r2SCAN+rVV10 gives the reaction Ge-Se + HBr → Ge-Br + H-Se of one molecule with one Ge-Se bond in amorphous GeSe2 (at one 2.44 Å bond picked for a low product, with the attacked Ge bonded to 2 Se, and the leaving Se to 2 Ge at an angle of 94° to the bond, in the product) (remark: a learned potential made the glass) a distance of the departing selenium atom from the attacked germanium atom of 2.95 Å, a distance from the molecule-derived Br to the attacked Ge site of 2.43 Å, a distance between the Br of the molecule and the transferred H of 2.92 Å and a Se···H distance (leaving atom to transferred atom) of 1.48 Å.
r2SCAN+rVV10 gives the reaction Ge-Se + H2 → Ge-H + H-Se of one molecule with one Ge-Se bond in GeSe (amorphous) (at one 2.48 Å bond picked for a low transition state, with the attacked Ge bonded to 2 Se and 2 Ge, and the leaving Se to 2 Ge at an angle of 86° to the bond, with the molecule beside it, before it reacts) (remark: a learned potential made the glass) a distance of the departing selenium atom from the attacked germanium atom of 2.49 Å, a distance from the molecule-derived attacking H to the attacked Ge site of 3.00 Å, a H(attacking)–H(transferred) distance of 0.75 Å and a Se···H distance (leaving atom to transferred atom) of 2.82 Å.